single Mo adatom on the Ag(110) surface; r²SCAN+rVV10 (remark: the adatom is metastable, as it's lower once it enters or rearranges the surface); minimum adatom–Ag distance in the ground-state adsorption geometry 2.82 Å; height above the topmost atom of the clean surface at the most stable adsorption site 1.39 Å; Bader charge at the most stable site 0.42 e; adatom local spin magnetic moment, magnitude, by Hirshfeld analysis at the energetically most favourable site 4.30 Bohr magnetons